Computed values

- Sr₈AuN₄ (#166): MACE-MPA-0 (machine-learned potential) G_VRH 17.26 GPa, Young's modulus (Voigt–Reuss–Hill average) 44.18 GPa, elastic constant C11 73.32 GPa, elastic constant C12 23.50 GPa, elastic constant C13 14.89 GPa, elastic constant C33 53.28 GPa
- Sc₅Ag₄Sn (#123): PET-OMat-S (machine-learned potential) G_VRH 20.69 GPa, Young's modulus (Voigt–Reuss–Hill average) 56.87 GPa, elastic constant C11 83.97 GPa, elastic constant C12 70.65 GPa, elastic constant C13 70.38 GPa, elastic constant C33 87.00 GPa
- BaIr2Ga5 (Immm): MACE-MPA-0 (machine-learned potential) G_VRH 28.76 GPa, Young's modulus (Voigt–Reuss–Hill average) 69.90 GPa, Poisson's ratio (Hill) 0.215, vL (polycrystal) 3.033 km s⁻¹, S-wave velocity of the polycrystalline material 1.827 km s⁻¹, Debye temperature derived from elastic moduli 218.1 K
- Bi₄SnSe₄ (#12): GFN1-xTB (tight binding) G_VRH 16.12 GPa, Young's modulus (Voigt–Reuss–Hill average) 38.80 GPa, Poisson's ratio (Hill) 0.203, vL (polycrystal) 2.296 km s⁻¹, S-wave velocity of the polycrystalline material 1.402 km s⁻¹, Debye temperature derived from elastic moduli 150.8 K
- MoMn₂Ga (#225): MACE-MPA-0 (machine-learned potential) G_VRH 102.8 GPa, Young's modulus (Voigt–Reuss–Hill average) 266.9 GPa, elastic constant C11 305.6 GPa, elastic constant C12 177.3 GPa, elastic constant C44 141.1 GPa, Poisson's ratio (Hill) 0.298
- ordered Zn₀.₂Cd₀.₈Se₀.₄Te₀.₆ (#8): PET-MAD-S 1.6 (machine-learned potential) G_VRH 15.83 GPa, Young's modulus (Voigt–Reuss–Hill average) 42.17 GPa, Poisson's ratio (Hill) 0.332, vL (polycrystal) 3.340 km s⁻¹, S-wave velocity of the polycrystalline material 1.676 km s⁻¹, Debye temperature derived from elastic moduli 178.0 K
- Mg3HgZn2S6 (Cm): PET-OMAD-S (machine-learned potential) G_VRH 19.69 GPa, Young's modulus (Voigt–Reuss–Hill average) 53.42 GPa, Poisson's ratio (Hill) 0.356, vL (polycrystal) 4.828 km s⁻¹, S-wave velocity of the polycrystalline material 2.281 km s⁻¹, Debye temperature derived from elastic moduli 273.5 K
- ordered Zn₀.₅Hg₀.₅S₀.₂₅Se₀.₇₅ (#156), on the lattice of Cd2Hg2SSe3: PET-MAD-S 1.6 (machine-learned potential) G_VRH 20.18 GPa, Young's modulus (Voigt–Reuss–Hill average) 49.79 GPa, elastic constant C11 56.09 GPa, elastic constant C12 19.14 GPa, elastic constant C13 13.71 GPa, elastic constant C33 76.16 GPa
- BaPtP₆ (#12): PET-OMat-S (machine-learned potential) G_VRH 25.34 GPa, Young's modulus (Voigt–Reuss–Hill average) 64.00 GPa, Poisson's ratio (Hill) 0.263, vL (polycrystal) 4.145 km s⁻¹, S-wave velocity of the polycrystalline material 2.351 km s⁻¹, Debye temperature derived from elastic moduli 271.8 K
- ordered Mg₀.₅Cd₀.₅B₂ (#69): PET-MAD-S 1.6 (machine-learned potential) G_VRH 84.70 GPa, Young's modulus (Voigt–Reuss–Hill average) 213.5 GPa, ω_max(Γ) of the simulation cell 826.3 cm-1, ΔE relative to the Pmmm configuration -7.940 meV atom⁻¹, Poisson's ratio (Hill) 0.261, vL (polycrystal) 7.329 km s⁻¹
- UPd₂Si₂ (#139): PET-OMat-S (machine-learned potential) G_VRH 60.42 GPa, Young's modulus (Voigt–Reuss–Hill average) 157.9 GPa, Poisson's ratio (Hill) 0.307, vL (polycrystal) 4.674 km s⁻¹, S-wave velocity of the polycrystalline material 2.467 km s⁻¹, Debye temperature derived from elastic moduli 319.6 K
- BaPt (P63/mmc): HSE06 G_VRH 19.17 GPa, Young's modulus (Voigt–Reuss–Hill average) 51.18 GPa, elastic constant C11 72.12 GPa, elastic constant C12 39.13 GPa, elastic constant C13 33.92 GPa, elastic constant C33 113.0 GPa
- LiO₂Cl (#63): rev-vdW-DF2 G_VRH 13.96 GPa, Young's modulus (Voigt–Reuss–Hill average) 36.11 GPa, Poisson's ratio (Hill) 0.293
- LiTaI₆ (#12): PET-OMat-S+D3(BJ) (machine-learned potential) G_VRH 10.32 GPa, Young's modulus (Voigt–Reuss–Hill average) 24.21 GPa, Poisson's ratio (Hill) 0.173
- TaNbCo3Ni3 (Amm2): PET-OMat-S (machine-learned potential) G_VRH 99.56 GPa, Young's modulus (Voigt–Reuss–Hill average) 260.1 GPa, Poisson's ratio (Hill) 0.306, vL (polycrystal) 5.767 km s⁻¹, S-wave velocity of the polycrystalline material 3.048 km s⁻¹, Debye temperature derived from elastic moduli 441.4 K
- Zr₃Co₄Ge₂Si₂ (#71): MACE-MPA-0 (machine-learned potential) G_VRH 104.8 GPa, Young's modulus (Voigt–Reuss–Hill average) 264.5 GPa, Poisson's ratio (Hill) 0.262, vL (polycrystal) 6.673 km s⁻¹, S-wave velocity of the polycrystalline material 3.789 km s⁻¹, Debye temperature derived from elastic moduli 512.0 K